crystal	symmetry	functional	cell volume per atom [Å3/atom]
Mn2AuGa	I4/mmm	r2SCAN meta-GGA	15.8